Calculated properties

compound	space group	case	experiment	theory	remark	result
fcc Pd(001)	-	t_film = 9.9 Å	Pd (Fm-3m): work function 5.12 eV (given as minus the chemical potential of the bulk metal)	PBE	-	work function φ 5.08 eV
β-CuCl(10-10)	-	t_film = 6.6 Å	-	PBE	doubtful: the cells may differ in a second way, such as a distortion that only some of them made, so their differences needn't come from the stated change	electron affinity 4.02 eV
GaBSb2	P3m1	(11-20) surface, 4.0 Å film	-	PET-OMat-S (machine-learned potential)	-	E_surf 0.37 J m⁻²
rhombohedral Sb(0001)	-	t_film = 7.4 Å	-	LDA	doubtful: it includes the strain energy of another functional's geometry	E_surf 0.33 J m⁻²
WO2	-	(110)-oriented slab, roughly 10 angstroms thick	-	LDA	-	work function φ 5.37 eV
SnHfS4	P2/m	-	-	PBE+D3(BJ)	-	mean layer spacing 5.789 Å
PdHfSi(010)	Pnma	t_film = 7.7 Å	-	PBEsol	-	average nearest-neighbor distance ⟨dNN⟩ 2.515 Å; slab thickness between the outermost nuclei 6.030 Å; closest atom–atom distance 2.387 Å
ScInO3	R3c	-	-	LDA	doubtful: it includes the strain energy of another functional's geometry	ΔHf -2.91 eV/atom
Si7Ge	P-42m	substitutional Ga impurity at the Si site (GaSi) (site 3 of 3), +2.4% biaxial strain in the (001) plane, 1/28 doping	-	PBEsol	-	cell length a 5.592 Å; length of lattice vector c 5.361 Å; ΔV_atom/V_atom 0.123 %
WTa	Cmmm	neutral N at an interstitial site (N_i), 32-site supercell, μ_W at the W-rich limit	-	WC	doubtful: it includes the strain energy of another functional's geometry	E_f -1.84 eV
perovskite MgGeO3	Pnma	(100) surface, 5.1 Å film	-	PBEsol+D3(BJ)	-	electron affinity 3.98 eV
BaWO4	I41/amd	(110) surface, 5.7 Å film	-	r²SCAN	-	ionization potential 7.33 eV